Computed values

1. Pd5GeAs (space group P4/mmm): r2SCAN Pd 4d contribution to N(E_F) in states per eV per Pd atom 0.31, Ge 4s contribution to N(E_F) in states per eV per Ge atom 0.051, Ge 4p contribution to N(E_F) in states per eV per Ge atom 0.61, As 4s contribution to N(E_F) in states per eV per As atom 0.12, As 4p contribution to N(E_F) in states per eV per As atom 0.30
2. MgRh2ZnGa2 (space group P-3m1): r2SCAN Bader partial charge averaged over Mg sites 1.62 e, Bader partial charge averaged over Rh sites -1.06 e, Bader partial charge averaged over Zn sites 0.23 e, Bader partial charge averaged over Ga sites 0.14 e
3. V13Al3 (space group Amm2): r2SCAN stiffness coefficient c11 244 GPa, stiffness coefficient c12 107 GPa, stiffness coefficient c13 65.7 GPa, stiffness coefficient c22 218 GPa, stiffness coefficient c23 105 GPa, stiffness coefficient c33 273 GPa
4. CaMnO2Cl (space group C2/m): r2SCAN+U E above hull 13 meV atom⁻¹, density ρ 3.33 g/cm3